DFT results

We ran DFT-PBEsol on ordered PtNiGe₀.₅Si₁.₅ (Pm, No. 6) and found that its length of lattice vector a is 5.351 Å, its cell parameter along the b axis is 3.505 Å, its cell length c is 5.849 Å, its theoretical density is 10.06 g/cm3, its mean NN distance is 2.332 Å and its cell angle beta (conventional cell) is 90.28 degrees. When Sr₂TiNbSe₆ (P-3m1, No. 164) (at the lattice parameters of Ba₂TiNbSe₆) is calculated with PW91, the density of states at the Fermi energy is 0.149 states/eV per atom. When SnTaSeTe₃ (P3m1, No. 156) is calculated with rev-vdW-DF2, the theoretical E_gap is 0.0 eV. We ran DFT-PBEsol on ordered Sc₀.₅In₀.₅N (C2/m, No. 12) ((001) in-plane biaxial strain of +1%) and found that its length of lattice vector a is 16.89 Å, its cell parameter along the b axis is 3.263 Å, its cell length c is 5.561 Å, its theoretical density is 6.465 g/cm3, its mean NN distance is 2.264 Å and its shortest In–neighbor distance in the first coordination shell is 2.274 Å. When high-temperature tetragonal La₂NiO₄ is calculated with DFT-PBE, the magnetization M is 0.2 Bohr magnetons per atom. We ran vdW-DF-cx on MgCo₆Ge₆ (P6/mmm, No. 191) ((10-10) in-plane biaxial strain of +1%) and found that its electronic density of states near the Fermi level (within about 0.4 eV) is 0.593 states/eV per atom. When ordered GaTe₀.₃₇₅Se₀.₃₇₅S₀.₂₅ (Pm, No. 6) is calculated with PBE+D3(BJ), the ΔE_f is -0.5 eV atom⁻¹. We ran DFT-PBE on PtPd5Si3 (Amm2) and found that its length of lattice vector a is 3.575 Å, its cell parameter along the b axis is 11.21 Å, its cell length c is 6.527 Å, its theoretical density is 10.31 g/cm3, its mean NN distance is 2.470 Å and its shortest Pt–neighbor distance in the first coordination shell is 2.406 Å.